Simulation summary

The (10-10) surface of TaCu (R-3m) (4.8 Å thick film) was studied in PBE, where its work function equals 4.20 eV.